First-principles data

- tetragonal Al14Pd32Ta3Zr9 in P4mm: DFT (r2SCAN) shear modulus G 67 GPa, modulus of elasticity 178 GPa